First-principles data

r2SCAN predicts that Sc<sub>4</sub>Sb<sub>2</sub>AsS in P2/m, No. 10 has a scandium 3d occupation number per atom of 1.8, a normalized first moment of the occupied Sc 3d projected density of states about E<sub>F</sub> of -2.87 eV, an antimony 5s occupation number per atom of 1.6, a normalized first moment of the occupied Sb 5s projected density of states about E<sub>F</sub> of -9.74 eV, an antimony 5p occupation number per atom of 4.0 and a normalized first moment of the occupied Sb 5p projected density of states about E<sub>F</sub> of -2.82 eV.

r2SCAN gives Sr2Si2O5(OH)2·H2O in Fdd2 a hydrogen 1s occupation number per atom of 0.4, a centroid of the occupied H 1s PDOS (E<sub>VBM</sub> = 0) of -6.14 eV, a silicon 3p occupation number per atom of 0.9, a centroid of the occupied Si 3p PDOS (E<sub>VBM</sub> = 0) of -3.74 eV, an oxygen 2p occupation number per atom of 5.2 and a centroid of the occupied O 2p PDOS (E<sub>VBM</sub> = 0) of -2.21 eV.

r2SCAN+rVV10 gives C<sub>9</sub>H<sub>13</sub>CuN<sub>4</sub>S<sub>4</sub> in P-1, No. 2 a copper 3d occupation number per atom of 9.3, a centroid of the occupied Cu 3d PDOS (E<sub>VBM</sub> = 0) of -3.56 eV, a carbon 2p occupation number per atom of 2.7, a centroid of the occupied C 2p PDOS (E<sub>VBM</sub> = 0) of -5.54 eV, a nitrogen 2p occupation number per atom of 3.3 and a centroid of the occupied N 2p PDOS (E<sub>VBM</sub> = 0) of -5.22 eV.

r2SCAN gives Zn<sub>11</sub>AuSc in C2/m, No. 12 a scandium 3d occupation number per atom of 2.3, a normalized first moment of the occupied Sc 3d projected density of states about E<sub>F</sub> of -1.46 eV, a gold 5d occupation number per atom of 9.7, a normalized first moment of the occupied Au 5d projected density of states about E<sub>F</sub> of -5.62 eV, a zinc 3d occupation number per atom of 10 and a normalized first moment of the occupied Zn 3d projected density of states about E<sub>F</sub> of -7.77 eV.

r2SCAN predicts that Ag<sub>5</sub>Sc<sub>4</sub>La in P4/mmm, No. 123 has a silver 4d occupation number per atom of 9.7 and a normalized first moment of the occupied Ag 4d projected density of states about E<sub>F</sub> of -5.30 eV.

r2SCAN+rVV10 gives K2CdBr4 in P21 a potassium 3p occupation number per atom of 6.0, a centroid of the occupied K 3p PDOS (E<sub>VBM</sub> = 0) of -11.86 eV, a cadmium 4d occupation number per atom of 10, a centroid of the occupied Cd 4d PDOS (E<sub>VBM</sub> = 0) of -6.94 eV, a bromine 4p occupation number per atom of 5.7 and a centroid of the occupied Br 4p PDOS (E<sub>VBM</sub> = 0) of -0.99 eV.

r2SCAN gives Pd4InAl3 in R-3m a palladium 4d occupation number per atom of 9.4, a normalized first moment of the occupied Pd 4d projected density of states about E<sub>F</sub> of -3.94 eV, an indium 5s occupation number per atom of 1.0, a normalized first moment of the occupied In 5s projected density of states about E<sub>F</sub> of -7.17 eV, an indium 5p occupation number per atom of 2.2 and a normalized first moment of the occupied In 5p projected density of states about E<sub>F</sub> of -4.10 eV.

r2SCAN gives CrZr2S4 in C2/m a chromium 3d occupation number per atom of 4.8, a normalized first moment of the occupied Cr 3d projected density of states about E<sub>F</sub> of -2.44 eV, a zirconium 4d occupation number per atom of 2.9, a sulfur 3p occupation number per atom of 4.6 and a normalized first moment of the occupied S 3p projected density of states about E<sub>F</sub> of -4.56 eV.